a learned potential, which relaxed it where DFT didn't predicts that NbIrGa in P6_3/mmc has a volume, as a learned potential alone relaxes it of 15.17 Å³ per atom, a formation energy, as a learned potential alone relaxes it of -0.564 eV per atom and an energy above rivals, as a learned potential alone relaxes it of 63 meV per atom.
a learned potential, which relaxed it where DFT didn't gives Bi2OTeS in P4/nmm a volume, as a learned potential alone relaxes it of 24.20 Å³ per atom, a formation energy, as a learned potential alone relaxes it of -0.508 eV per atom and an energy above rivals, as a learned potential alone relaxes it of 91 meV per atom.
a learned potential, which relaxed it where DFT didn't predicts that La2NiCu2Ge5 in P4mm has a volume, as a learned potential alone relaxes it of 18.28 Å³ per atom, a formation energy, as a learned potential alone relaxes it of -0.577 eV per atom and an energy above rivals, as a learned potential alone relaxes it of 59 meV per atom.
a learned potential, which relaxed it where DFT didn't gives Zn2Ge3O8 in R-3m a volume, as a learned potential alone relaxes it of 10.44 Å³ per atom, a formation energy, as a learned potential alone relaxes it of -1.873 eV per atom and an energy above rivals, as a learned potential alone relaxes it of 95 meV per atom.
a learned potential, which relaxed it where DFT didn't gives HfBBi in Cmcm a volume, as a learned potential alone relaxes it of 18.86 Å³ per atom, a formation energy, as a learned potential alone relaxes it of -0.542 eV per atom and an energy above rivals, as a learned potential alone relaxes it of 112 meV per atom.
a learned potential, which relaxed it where DFT didn't predicts that NaLuPd2 in Fm-3m has a volume, as a learned potential alone relaxes it of 18.55 Å³ per atom, a formation energy, as a learned potential alone relaxes it of -0.524 eV per atom and an energy above rivals, as a learned potential alone relaxes it of 217 meV per atom.